Simulation summary

r2SCAN+rVV10 gives a surface O atom (bonded to 3 La, and to Mo of the adsorbate; 0.3 Å above the adsorbate-free surface's top heavy atom) beside intact adsorbed MoO2Cl2 on bare hexagonal La2O3(0001) surface (coverage 0.83 per nm²) a min. O-La bond distance of 2.47 Å, a distance from O to its farthest bonded La neighbor of 2.57 Å and a distance from surface O to the bonded Mo atom of the adsorbate of 1.90 Å.